DFT results

At the LDA level, a (100)-oriented surface of ordered W<sub>0.5</sub>Mo<sub>0.5</sub>N (space group Imm2, #44) (5.7 Å film) (remark: doubtful) shows a density of states within about 0.2 eV of the Fermi level of 0.399 states/eV per atom.

According to rSCAN, a (10-10)-oriented surface of wurtzite gallium monophosphide (space group P6<sub>3</sub>mc, #186) (13.4 Å film) has an ionization energy of 5.57 eV. In experiments on GaP (F-43m), the ionisation energy is 6 eV (approximate).

According to PBE, a (010) film of TaWSi4 (about 8 Å thick ({001} on the underlying tetragonal axes)) (remark: doubtful) has a density of states within about 0.2 eV of the Fermi level of 0.380 states/eV per atom.

According to PBEsol, a free-standing 2D crystal of PtPd<sub>2</sub>SeS<sub>5</sub> (remark: doubtful) has an ionization energy of 6.27 eV.

According to HSE06@PBE, a (111)-oriented surface of antifluorite dipotassium hexabromoplatinate (18.3 Å film) has an ionization energy of 7.10 eV.

At the PBE level, the neutral C vacancy (site 3 of 3) in Pb<sub>2</sub>Si<sub>3</sub>C<sub>5</sub> (space group C2, #5) (30-atom cell) shows a largest shift of a host atom of 0.263 Å.

According to PBE, Pd2GeSi (space group Pmn21) has a volume of 15.8 Å³ per atom.

According to PBEsol, alpha-anhydrous magnesium sulfate has a formation energy of -2.05 eV per atom. In experiments on it, the formation enthalpy is -1284.9 kJ/mol (298 K).

According to PBE, substitutional Sb on the Pb site in a sheet of plumbous bromide (PbBr<sub>2</sub>) (6.25% Sb) has an electron affinity of 4.41 eV.

According to PBEsol, In substituting for Ge (site 3 of 6) in Ge6SiC (space group P3m1) (1 in 24) has a density of states within about 0.4 eV of the Fermi level of 0.147 states/eV per atom.

According to PBEsol, a (100)-oriented surface of KH<sub>2</sub>N (space group P4<sub>2</sub>/ncm, #138) (9.9 Å film) has an electron affinity of 1.63 eV.

According to r2SCAN, substitutional Pt on the Ir site in A15 IrMo<sub>3</sub> (25% Pt) has a lattice constant a of 4.978 Å, a mean distance from the doped site to its 12 nearest neighbours of 2.792 Å and a change in volume per atom of 0.240 %.

According to HSE06@PBE, a free-standing 2D crystal of ordered In<sub>0.5</sub>Ga<sub>0.5</sub>S (space group P-3m1, #164) (1 layer) has a calculated band gap of 2.83 eV.

According to r2SCAN, a (11-20)-oriented surface of ordered Ga<sub>0.5</sub>Al<sub>0.5</sub>As (space group R3m, #160) (4.0 Å film) has an electron affinity of 3.61 eV.

According to PBEsol, F substituting for O (next to 3 In and 1 Mg) in MgCdIn4O8 (space group F-43m) (6.25% F) has a lattice constant a of 9.148 Å, a mean distance from the doped site to its 4 nearest neighbours of 2.369 Å and a change in volume per atom of 1.960 %.

According to LDA, a (11-20)-oriented surface of AlGa<sub>2</sub>P<sub>3</sub> (space group P3m1, #156) (3.8 Å film) has an ionization energy of 5.87 eV.